DFT results

rhombohedral Ge13Si in R3, P_Ge center (site 1 of 5), 3.85% P-doped by GFN1-xTB (tight binding) → calculated HOMO-LUMO gap 0.000 eV
monoclinic Na3Mg2BiO6 in C2/m, Cd_Na center (site 1 of 2), substitution level 1/12 by HSE → calculated HOMO-LUMO gap 0.000 eV
stannite Cu2CdSnTe4, Zr_Cd center, substitution level 1/4 by TM → calculated HOMO-LUMO gap 0.000 eV
orthorhombic SrAl2Se2Te2 in Cccm, V_Sr^{0} center, periodic cell with 28 atoms by B3PW91 → calculated HOMO-LUMO gap 0.000 eV
antiperovskite Rb3AuO in Pm-3m, Zn substituting for Au, 1 in 7 by GGA-PBEsol → calculated HOMO-LUMO gap 0.000 eV
tetragonal AgHg2BSe4 in I-4, Mg_Ag center, substitution level 1/4 by PBEsol+D3(BJ) → calculated HOMO-LUMO gap 0.000 eV
trigonal Sn4Si3Ge5 in P3m1, Si_Sn^{0} center (site 4 of 4), periodic cell with 36 atoms by GGA-PBEsol → calculated HOMO-LUMO gap 0.000 eV
tsumoite (bismuth monotelluride), Pt_Bi center (site 2 of 3), substitution level 1/18 by HSE06+D3(BJ) (remark: doubtful: a hybrid seldom loses a moment, so this one has probably kept a false state from its start) → calculated HOMO-LUMO gap 0.000 eV, total spin moment per cell 0.000 μ_B, largest local magnetic moment (spin contribution) 0.083 μ_B